Within r2SCAN, ReGaSi in P4/nmm (at 300 K) is found to have a lattice thermal conductivity along the a axis within a single 100 nm grain of 12 W/m·K, an intragranular κ_lat along the b axis (grain size 100 nm) of 12 W/m·K and a κL ∥ c (within one 100 nm grain) of 6.6 W/m·K. Within r2SCAN+rVV10, LaScTe3 in #62 (at 300 K) is found to have a lattice thermal conductivity along the a axis within a single 100 nm grain of 1.1 W/m·K, an intragranular κ_lat along the b axis (grain size 100 nm) of 0.92 W/m·K and a κL ∥ c (within one 100 nm grain) of 0.76 W/m·K. AgAlSiO4 in #82 (at 300 K) was studied in r2SCAN, where its lattice thermal conductivity along the a axis within a single 100 nm grain equals 3.2 W/m·K, its intragranular κ_lat along the b axis (grain size 100 nm) equals 3.2 W/m·K and its κL ∥ c (within one 100 nm grain) equals 2.8 W/m·K. Sc3SnS6 in #148 (at 300 K) was studied in r2SCAN, where its lattice thermal conductivity along the a axis within a single 100 nm grain equals 2.1 W/m·K, its intragranular κ_lat along the b axis (grain size 100 nm) equals 2.1 W/m·K and its κL ∥ c (within one 100 nm grain) equals 2.3 W/m·K.